DFT results

Compound & Space group & Functional & Result \\
\hline
LaZrB₄ & #191 & LDA & frequency of the lowest Γ-point optical mode (negative values denote imaginary frequencies) 145.8 1/cm \\
Ti₈Fe₃Ni & #89 & HSE06 & computed bandgap energy 0.0 eV \\